First-principles data

[r2SCAN] C-type Sc2O3, Er_Sc, on the 24d site with 6 O neighbours at a mean 2.12 Å: Bader charge of the Er atom (defect charge 0) = 2.15 e